First-principles data

ruthenium monosilicide (Pm-3m), freestanding [100]-oriented nanowire, 0.93 nm in diameter,, Ru8Si8 per period, 16 atoms in total; DFT (r2SCAN) (remark: magnetic here, unlike the bulk, perhaps spuriously; functionals differ widely on its moments; its moments gain little, and may vanish with more k-points); density of states at the Fermi level: 0.525 states/(eV atom)
ruthenium aluminide (Pm-3m), freestanding 0.78-nm-thick (111)-oriented thin film, thickness 9 atomic layers, two Al-terminated surfaces, plus an ordered top-side Cl adlayer, areal density 6.5 at./nm²; RPBE on rescaled r²SCAN geometries; density of states at the Fermi level (per atom of the conductor): 0.576 states/(eV atom)
amorphous Ru65B35, melt-quenched; r²SCAN on PBEsol geometries (remark: a learned potential made the glass); density of states at the Fermi level: 0.69 states/(eV atom)
molybdenum (Im-3m), freestanding [111]-oriented nanowire, 0.47 nm in diameter,, periodic cell containing 3 atoms; RPBE on rescaled r²SCAN geometries (remark: the relaxation wasn't fully converged; functionals differ widely on its moments; another spin state competes); density of states at the Fermi level: 2.02 states/(eV atom)
Au (Fm-3m), free-standing 0.87 nm diameter [100] nanowire, 14 atoms per repeat; PBEsol + non-self-consistent spin-orbit coupling on rescaled r²SCAN geometries (remark: partly reconstructed from the ideal cut); density of states at the Fermi level: 0.460 states/(eV atom)
cobalt monosilicide (P2_13), random substitution of cobalt by silicon, defect-to-lattice-site ratio 6.2:100, corresponding to 12% of the cobalt positions; LDA on PBEsol geometries (remark: not fully relaxed); density of states at the Fermi level: 0.45 states/(eV atom)
Ru2Al3 (I4/mmm), random substitution of aluminum by ruthenium, defect-to-lattice-site ratio 6.0:100, corresponding to 10% of the aluminum positions; r²SCAN on PBEsol geometries (remark: run without spin, though such a defect may be magnetic); density of states at the Fermi level: 0.47 states/(eV atom)
IrAl (Pm-3m), randomly placed Cu atoms on Al sites, 11.8 per 100 lattice sites, or 24% of the Al sites; LDA on PBEsol geometries; density of states at the Fermi level: 0.31 states/(eV atom)
niobium phosphide (I4_1md), freestanding 0.67-nm-thick (100)-oriented thin film, thickness of 4 atomic planes; PBEsol on rescaled r²SCAN geometries; density of states at the Fermi level: 0.642 states/(eV atom)
zirconium monosilicide (Cmcm), random substitution of silicon by zirconium, defect-to-lattice-site ratio 6.2:100, corresponding to 12% of the silicon positions; LDA on PBEsol geometries; density of states at the Fermi level: 0.53 states/(eV atom)
tantalum carbide (Fm-3m), random substitution of carbon by nitrogen, defect-to-lattice-site ratio 5.8:100, corresponding to 12% of the carbon positions; LDA on PBEsol geometries; density of states at the Fermi level: 0.32 states/(eV atom)
amorphous phase of RhSi, from a melt-quench simulation; r²SCAN on PBEsol geometries (remark: not fully relaxed; a learned potential made the glass); density of states at the Fermi level: 0.30 states/(eV atom); energy above the Pnma crystal: 0.231 eV/atom
tantalum phosphide (I4_1md), freestanding [110]-oriented nanowire, 1.24 nm in diameter,, Ta18P18 per period, 36 atoms in total; DFT (r2SCAN) (remark: partly reconstructed from the ideal cut); density of states at the Fermi level: 0.414 states/(eV atom)
TiSi2 (Fddd), randomly placed Ti atoms on Si sites, 11.9 per 100 lattice sites, or 18% of the Si sites; LDA on PBEsol geometries (remark: a cell changed shape, which a film might not allow); density of states at the Fermi level: 0.65 states/(eV atom)
amorphous phase of TiN, from a melt-quench simulation; LDA on PBEsol geometries (remark: one sample is partly crystalline; a learned potential made the glass); density of states at the Fermi level: 0.45 states/(eV atom); energy above the Fm-3m crystal: 0.466 eV/atom
Al8Mo3 (C2/m), random vacancies on the Mo sublattice, defect-to-lattice-site ratio 6.1:100, corresponding to 22% of the molybdenum positions; r²SCAN on PBEsol geometries; density of states at the Fermi level: 0.23 states/(eV atom)
TaAs (I41md), free-standing 0.6 nm diameter [110] nanowire, 8 atoms per repeat, as Ta4As4; RPBE on rescaled r²SCAN geometries (remark: partly reconstructed from the ideal cut); density of states at the Fermi level: 0.339 states/(eV atom)
Os (P63/mmc), free-standing 3.09 nm thick (10-10) film, 26 atomic layers, both faces Os-terminated and cut 0.79 Å above the next layer; DFT (r2SCAN) (remark: magnetic here, unlike the bulk, perhaps spuriously; functionals differ widely on its moments); density of states at the Fermi level: 0.667 states/(eV atom)
tantalum nitride (P-6m2), freestanding 1.01-nm-thick (0001)-oriented thin film, 7-layer slab, Ta-terminated on both sides; RPBE on rescaled r²SCAN geometries (remark: functionals differ widely on its moments); density of states at the Fermi level: 0.477 states/(eV atom)
nickel disilicide (Fm-3m), random substitution of silicon by phosphorus, defect-to-lattice-site ratio 12.1:100, corresponding to 18% of the silicon positions; LDA on PBEsol geometries; density of states at the Fermi level: 0.33 states/(eV atom)
tungsten disilicide (I4/mmm), freestanding 0.59-nm-thick (101)-oriented thin film, 6 atomic planes, both surfaces ending in Si 0.99 Å above the adjacent W plane as cut; RPBE on rescaled r²SCAN geometries; density of states at the Fermi level: 0.778 states/(eV atom)
iridium monosilicide (Pnma), random substitution of iridium by silicon, defect-to-lattice-site ratio 12.0:100, corresponding to 24% of the iridium positions; r²SCAN on PBEsol geometries (remark: a cell changed shape, which a film might not allow); density of states at the Fermi level: 0.20 states/(eV atom)
Al3Sc (Pm-3m), free-standing 3.06 nm thick (100) film, 15 atomic layers, both faces Al-terminated; PBEsol on rescaled r²SCAN geometries; density of states at the Fermi level: 0.307 states/(eV atom)
WC (P-6m2), randomly placed H atoms on C sites, 5.9 per 100 lattice sites, or 12% of the C sites; LDA on PBEsol geometries; density of states at the Fermi level: 0.27 states/(eV atom)